Task: estimate the PBEsol result for YCd2 (P6/mmm).
Answer: formation energy -0.38 eV/atom